Crystal & System & Theory & Remark & Result \\
\hline
Y on Al2O3 & - & r2SCAN meta-GGA & a learned potential made the glass & work function of the parted electrode 3.011 eV \\
RuAl(110) on YF3(001) & - & r²SCAN+rVV10 & this method failed a lab check: a work of adhesion's change between two substrates & work of separation 0.72 J/m²; work of adhesion (at most twice the metal's surface energy) 0.72 J/m²; contact angle 137 degrees \\
RuAl(110) on CdF2(111) (fluorite structure) & - & r²SCAN+rVV10 & - & spacing 1.56 Å \\
S occupying the Si site at the SiO2/Si(110) boundary, abrupt model & 0.8×10¹⁴ per cm² & r2SCAN meta-GGA & another sort of site lies lower; an idealized interface; this method failed its lab check & segregation energy (from the interior of Si) -1.76 eV; potential step from the dopant (rise of SiO2's bands against Si's) -0.26 eV \\
AlP0.5625Sb0.4375/MgS on GaAs(110) & - & HSE06+SOC & - & hole barrier from the first layer into the second 2.886 eV; calculated first layer's gap 1.162 eV; calculated second layer's gap 4.532 eV \\
P63/mmc MoSe2(0001) on I41/amd ZrSiO4(100) & - & r²SCAN+rVV10 & - & work of separation 0.40 J/m²; shortest distance across 2.97 Å; interface dipole -0.23 eV \\
Pmc21 AlInN2(100) [wurtzite (11-20)] on P63/mmc WSe2(0001) & - & r²SCAN+rVV10 & - & work of separation 0.44 J/m²; shortest distance across 3.05 Å; interface dipole 0.26 eV \\
R-3c AlF3(10-14) on P-4m2 AlInAs2(112) [zincblende (110)] & - & r²SCAN+rVV10 & - & work of separation 0.86 J/m²; shortest distance across 1.82 Å; interface dipole 1.42 eV \\
La0.6Ga0.4O1.5/Si gate stack & - & r2SCAN meta-GGA & a learned potential made the glass; this method failed its lab check & insulator density 5.566 g/cm³; insulator's optical permittivity 3.756 \\
NiTe2(0001) on top of Rb2PtCl6(111) & - & r²SCAN+rVV10 & - & shortest distance across 3.56 Å; interface dipole -0.14 eV \\
Si0.8B0.2O1.9/GaN gate stack & - & r²SCAN with hybrid band edges & a learned potential made the glass & hole barrier 2.757 eV \\
Pd2B/Ge(100) & - & r²SCAN with HSE06 band edges & this method failed its lab check & electron barrier 0.56 eV; hole barrier 0.10 eV \\